First-principles data

## Sc6SiGeC2 in Fm-3m
mBEEF results
electronic DOS in a window of about ±0.4 eV centered on the Fermi energy: 0.441 states/eV per atom
mixing enthalpy with respect to Pm-3m Sc3SiC and Pm-3m Sc3GeC: 0.551 meV atom⁻¹

## AuTa4 in I4/m
HISS results
electronic DOS in a window of about ±0.4 eV centered on the Fermi energy: 0.625 states/eV per atom